Crystal & Space group & System & Functional & Remark & Distance from the F atom to its nearest neighbour, Zr (charge +1) [Å] \\
\hline
ZrO2 & Pca21 & interstitial F & DD-RSH-CAM & the guest may have taken a host atom's site & 2.13 \\